Computed values

When a complex of a substitutional Sb atom and C in an interstitial position in Si (charge +2, spin 1/2, about Cs symmetry, nucleus: Si with 1 C at 1.77 Å and 2 Si at 2.29 Å, 1.77 Å from the atom with the most spin) is calculated with PBEsol on HSE06 geometries (remark: another electronic state than HSE06's), the spin-up minus spin-down electron count in the atom's Voronoi cell is 0.006 electrons. When a complex of F on the O site and a vacant O site in monoclinic HfO2 (charge 0, spin 1/2, on the O site with 4 Hf at a mean 2.20 Å and the O site with 3 Hf at a mean 2.08 Å, about C1 symmetry, nucleus: Hf with 6 O at 2.08 to 2.23 Å, 3.28 Å from the atom with the most spin) is calculated with DD-PBE0 on HSE06 geometries, the spin-up minus spin-down electron count in the atom's Voronoi cell is 0.144 electrons. We ran DD-PBE0 on HSE06 geometries on Fe on the Si site in 4H-SiC (4H polytype, charge -1, spin 5/2, on the hexagonal site of Si, about C3v symmetry, nucleus: Si with 4 C at 1.85 to 1.89 Å, 3.09 Å from the atom with the most spin, mean of 3 alike) and found that its spin-up minus spin-down electron count in the atom's Voronoi cell is 0.023 electrons. When a complex of H in an interstitial position and H in an interstitial position in alpha-quartz SiO2 (charge -1, spin 1/2, about C2 symmetry, nucleus: Si with 4 O at 1.58 to 1.63 Å, 2.71 Å from the atom with the most spin, mean of 2 alike) is calculated with DD-PBE0 on HSE06 geometries (remark: this charge is never the stable one), the spin-up minus spin-down electron count in the atom's Voronoi cell is 0.002 electrons. When Au on the Si site in beta-Si3N4 in P63/m, #176 (charge +1, spin 1, about C1 symmetry, nucleus: Si with 4 N at 1.70 to 1.77 Å, 1.77 Å from the atom with the most spin) is calculated with PBEsol on HSE06 geometries, the spin-up minus spin-down electron count in the atom's Voronoi cell is 0.004 electrons.